trigonal calcium magnesium nitride (P-3m1) was studied in DFT-r2SCAN, where its E_form equals -0.97 eV/atom.

BaHgO2 (R-3m) was studied in an independent-particle absorption spectrum (r2SCAN, shifted to HSE06's gap), where its birefringence value (Δn) at λ = 589 nm equals 0.331, its index of refraction at 589 nm equals 1.93 and its computed blueshift of the optical absorption onset from the electronic band gap equals 0.11 eV.